First-principles data

Sc2SSeTe, two-dimensional crystal; PBEsol; ⟨dNN⟩ 2.628 Å; distance between the outermost atomic planes 6.311 Å; unit cell dimension a 3.894 Å; mean first-shell distance ⟨R⟩ for the Sc site 2.689 Å
Si2CGe (R3m), -1.5% uniaxial strain along [0001]; PBE; mean atomic volume 15 Å³ per atom
AlSb (P4/mmm); r2SCAN; DOS near EF (about ±0.2 eV) 0.519 states/eV per atom; Fermi-surface average of vF 13.22 10⁵ m/s
MgGd2Ge2 (P4/mbm); PBE; total magnetic moment per atom 2.8 μB per atom
MnFe3 (Pmm2); PBEsol; DOS near EF (about ±0.2 eV) 1.103 states/eV per atom; Fermi-surface average of vF 3.078 10⁵ m/s; Voigt–Reuss–Hill shear modulus 201.4 GPa; modulus of elasticity (Hill average) 500.4 GPa; Poisson's ratio (Voigt–Reuss–Hill average) 0.242; longitudinal sound velocity vl (polycrystalline) 7.973 km/s
Ta2Mo2S5Se3 (Pm), +0.5% biaxial strain in the (001) plane; PBE+D3(BJ) (remark: doubtful); DOS near EF (about ±0.4 eV) 0.455 states/eV per atom
Mn3Al (Fm-3m); PET-OMat-S (machine-learned potential) (remark: not the ground state); bulk modulus 129 GPa
Zr6CN5 (P2/m); PBEsol; mean atomic volume 12 Å³ per atom
WO3 (P-421m), -0.75% biaxial strain in the (001) plane; PBE; strain component in the direction normal to (001) 1.090 %
K2CdSe2O6 (R-3m); mBJ; calculated direct band gap 5.356 eV
Li4NbCu3O8 (C2/m); HSE06; total magnetic moment per atom 0.2 μB per atom
MgSiSb2 (I-42d); AM05; calculated direct band gap 0.960 eV